Computed values

1. (001)-oriented polar orthorhombic Hf0.5Zr0.5O2 (space group Pca2_1) between short-circuited tantalum-terminated TaN(111) electrodes, 8 cation planes thick, ordered alloy, rock-salt TaN strained to fit the film, abrupt single-domain model, polarization counted from cubic fluorite, with 1/2 H added for each outermost cation at its top interface, polarized away from the top interface: LDA on r2SCAN+rVV10 geometries (remark: not checked against measurements; an electrode reconstructed in the reference capacitor) shift of the top interface's electron barrier from the stoichiometric interface's -0.08 eV
2. a shorted capacitor of polar (Pca21) Hf0.5Zr0.5O2 (111) between Pt(111) electrodes, 6 cation planes thick, ordered alloy, fcc Pt strained to fit the film, abrupt single-domain model, polarization counted from cubic fluorite, with 1/2 H added for each outermost cation at its top interface, polarized away from the top interface: LDA on r2SCAN+rVV10 geometries (remark: not checked against measurements; an electrode reconstructed in the reference capacitor) shift of the top interface's electron barrier from the stoichiometric interface's -0.29 eV
3. (111)-oriented polar orthorhombic HfO2 (space group Pca2_1) between short-circuited (0001)-oriented ruthenium electrodes, 6 cation planes thick, hcp Ru strained to fit the film, abrupt single-domain model, polarization counted from cubic fluorite, with 1 O removed for each outermost cation at its top interface, polarized away from the top interface: r2SCAN+rVV10 (remark: not checked against measurements) shift of the top interface's electron barrier from the stoichiometric interface's -0.25 eV
4. a shorted capacitor of polar (Pca21) Hf0.5Zr0.5O2 (001) between Ti-ended TiN(111) electrodes, 8 cation planes thick, ordered alloy, rock-salt TiN strained to fit the film, abrupt single-domain model, polarization counted from cubic fluorite, with Ti in place of all the outermost cations at its top interface, polarized away from the top interface: TASK on r2SCAN+rVV10 geometries (remark: not checked against measurements; the film became distorted at an interface; the reference film became distorted at an interface) shift of the top interface's electron barrier from the stoichiometric interface's 0.41 eV